| Formula | Symmetry | Case | Functional | Result |
|---|---|---|---|---|
| tetragonal La5MgAl4 | P4/mmm, #123 | - | DFT (r2SCAN) | interband contribution to ε_2 at 3 eV 9.9; interband contribution to ε_2 at 5 eV 3.6 |
| tetragonal Sr5Ag2Au | I4/mcm, #140 | - | DFT (r2SCAN) | elastic stiffness constant C11 44.0 GPa; elastic stiffness constant C12 18.1 GPa; elastic stiffness constant C13 21.0 GPa; elastic stiffness constant C33 34.6 GPa; elastic stiffness constant C44 10.2 GPa; elastic stiffness constant C66 12.3 GPa |
| WRuRhPt | Pmmm | - | DFT (r2SCAN) | unscreened Drude plasma frequency ħω_p 5.36 eV; smallest eigenvalue of the unscreened plasma frequency tensor 5.17 eV; −ε′/ε″ (633 nm) 0.01; solar absorptance at zero transmittance 32 %; luminous transmittance of a 10 nm thick film 8 %; width of the hyperbolic region 0.00 eV |
| PdInSn | F-43m | - | DFT (r2SCAN) | Drude plasma frequency 7.20 eV; √⟨v_F²⟩ 11.4 ×10⁵ m/s; λ × ρ_0 11.4 ×10⁻¹⁶ Ω m² |
| orthorhombic Ca6Pd5Ag | Cmmm, #65 | - | DFT (r2SCAN) | width of the hyperbolic region 0.00 eV; mean ε2 over 800–2500 nm (interband only, no Drude term) 39 |
| monoclinic Cu2HfSeS2 | C2/m, #12 | - | r2SCAN shifted to the HSE06 gap | index of refraction at 40° to the a-axis for a wavelength of 589 nm 3.26; n (E ∥ b, λ = 589 nm) 3.35; n at 589 nm along the indicatrix axis 47° from the crystallographic c axis 3.55 |
| tetragonal LaMn2GeP | I4mm, #107 | - | DFT (r2SCAN) | total magnetic moment per atom 0.00 μB/atom |
| monoclinic Pd2Pt2Au3 | C2/m, #12 | - | DFT (r2SCAN) | L* 85; CIELAB a* 1; CIE 1976 b* coordinate 5; CIELAB chroma 5 |
| rhombohedral Zr2PdAl3 | R-3m, #166 | - | DFT (r2SCAN) | total magnetic moment per atom 0.29 μB/atom |
| TaPt2Se3 | P21/m | - | r2SCAN+rVV10 | V_zz(Ta) -19.2 ×10²¹ V/m²; η of the EFG at Ta 0.24; magnitude of C_Q(Ta) 1472 MHz; maximum tantalum nuclear quadrupole resonance (NQR) frequency 314 MHz |
| orthorhombic Pt3Pb2Se2 | Cmcm, #63 | - | DFT (r2SCAN) | R at λ = 450 nm 47 %; R at λ = 550 nm 48 %; R at λ = 633 nm 48 %; R at λ = 650 nm 48 % |
| tetragonal Sc3ZrPt12 | P4/mmm, #123 | - | DFT (r2SCAN) | interband contribution to ε_2 at 3 eV 31; interband contribution to ε_2 at 5 eV 8.9 |
| tetragonal La4Sn2O | I4/mmm, #139 | 119Sn Mössbauer effect | DFT (r2SCAN) | chemical isomer shift of tin relative to SnO2 or CaSnO3 1.83 mm/s; Sn quadrupole splitting 0.33 mm/s; V_zz(Sn) -3.93 ×10²¹ V/m²; η of the EFG at Sn 0.00 |
| Ba4Ir3O10 | Cmce | - | DFT (r2SCAN) | Ir–O nearest-neighbor distance 1.97 Å; Ba–O nearest-neighbor distance 2.56 Å |
| monoclinic Co6OF11 | Cm, #8 | - | r2SCAN+U | valence-band effective DOS at 300 K 1.3e+21 per cm³; spacing between the uppermost valence band and the next one of like spin 0.04 eV; ΔE to VB top of opposite spin 0.07 eV |
| MgNiAl4 | Pmma | - | DFT (r2SCAN) | Drude plasma frequency 5.05 eV; √⟨v_F²⟩ 7.61 ×10⁵ m/s; λ × ρ_0 16.0 ×10⁻¹⁶ Ω m²; ω_p,min 4.38 eV; maximum plasma frequency 5.60 eV; ρ_0λ along the best axis 13.6 ×10⁻¹⁶ Ω m² |
| hexagonal CaNi3Al2 | P6/mmm, #191 | - | DFT (r2SCAN) | unscreened Drude plasma frequency ħω_p 5.01 eV; smallest eigenvalue of the unscreened plasma frequency tensor 2.71 eV; energy of the lowest-lying plasmon 11.67 eV; −ε′/ε″ (633 nm) 1.2; solar absorptance at zero transmittance 34 %; luminous transmittance of a 10 nm thick film 47 % |
| Sr4N2Te | Cmcm | - | r2SCAN+rVV10 | mean Bader basin volume V_Bader of Sr 20.5 Å³; mean Bader basin volume V_Bader of N 24.4 Å³; mean Bader basin volume V_Bader of Te 47.2 Å³ |
| Ba2GaBiAs | P21/m | - | r2SCAN+rVV10 | reflectance dip wavelength 570 nm; reflectivity at the dip wavelength 30 % |
| tetragonal MnFeRh6 | P4/mmm, #123 | - | DFT (r2SCAN) | mean Bader basin volume V_Bader of Mn 9.8 Å³; mean Bader basin volume V_Bader of Fe 9.8 Å³; mean Bader basin volume V_Bader of Rh 14.8 Å³ |
| LaAgW2O8 | P-1 | - | DFT (r2SCAN) | hull distance 33 meV/atom; cohesive energy E_c 6.22 eV per atom; ρ 7.44 g cm⁻³; formation energy with SOC -2.420 eV per atom |
| orthorhombic Ti3Ta3Pt2 | Pmm2, #25 | - | DFT (r2SCAN) | mean Bader charge on titanium atoms 1.11 e; mean Bader charge on tantalum atoms 0.51 e; mean Bader charge on platinum atoms -2.44 e |
| orthorhombic CaCu2In5 | Immm, #71 | - | DFT (r2SCAN) | magnitude of C_Q(Cu) 6.52 MHz; maximum copper nuclear quadrupole resonance (NQR) frequency 3.38 MHz |
| monoclinic NpGe2F8 | C2/m, #12 | - | r2SCAN+rVV10 shifted to the HSE06 gap | long-wavelength index of refraction 1.72; optical permittivity ε_opt 2.94; index of refraction n for 589 nm light 1.75; zero-frequency electronic birefringence Δn(0) 0.029; birefringence (λ = 589 nm) 0.030; constringence 28 |